Simulation summary

| crystal | functional | remark | reaction energy (electronic) [eV] | reaction free energy at 200 °C with each gas at 1 bar [eV] | reaction free energy at 300 °C with each gas at 1 bar [eV] | reaction free energy at 400 °C with each gas at 1 bar [eV] |
|---|---|---|---|---|---|---|
| reaction Mo(N(CH3)2)4(g) → Mo(s) + 4 CH3NCH2(g) + 2 H2(g) | optB88-vdW//rev-vdW-DF2 | this method missed its lab check, putting depositions too far uphill | 3.36 | -0.82 | -1.55 | -2.29 |